Al2Bi3O9Ti (P4/mmm, tetragonal) (at 4 GPa) was studied in PBEsol, where its change in volume equals -1.977 %.